Computed values

[r²SCAN] ordered Cd0.5Hg0.5S (space group Cm): unit-cell parameter a = 15.43 Å, lattice constant b = 4.188 Å, cell parameter along the c axis = 7.232 Å, mass density = 6.063 g cm⁻³, average nearest-neighbor distance = 2.553 Å, conventional unit-cell parameter β = 117.8 degrees